r2SCAN+rVV10 run on a-Si:H supercell of composition H12Si108 (hydrogen atomic fraction 10%), one triplet O2 molecule, energetically preferred site in one glass model, centered 2.51 Å from the nearest atom of the unperturbed network, closest approach O–H at 2.53 Å (remark: not checked against measurements; a learned potential made the glass; the search can miss sites where the gas takes an electron or reacts; for the intact gas, which may also react with the glass; another electronic state may be lower) finished: ΔE_sol (free gas → dissolved state, negative if exothermic) = -0.25 eV, ZPE correction to E_sol = 0.02 eV